DFT results

## amorphous In-Zn oxide (In:Zn = 1:5), O atom (bonded to 4 Zn; 3.08 Å from the defect) at an O vacancy (charge 0; the missing O was bonded to 4 Zn; nearest metals Zn at 1.7 Å, Zn at 1.8 Å, Zn at 1.9 Å, Zn at 2.1 Å and Zn at 3.2 Å)
LAK on r2SCAN geometries results
remark: such values missed their lab check; a learned potential made the glass; it may ionize in a larger cell
¹⁷O quadrupolar coupling constant C_Q: 3.03 MHz

## amorphous InGaZnO_x (In/Ga/Zn molar ratio 1/1/2), O atom (bonded to 2 In and 2 Zn; 3.15 Å from the defect) at interstitial H (charge -1; as H on metal; nearest metals Ga at 1.7 Å, Zn at 1.8 Å, Zn at 2.3 Å, Ga at 2.4 Å and Ga at 3.5 Å)
LAK on r2SCAN geometries results
remark: such values missed their lab check; a learned potential made the glass; usually not the lowest form at this charge
¹⁷O quadrupolar coupling constant C_Q: -4.25 MHz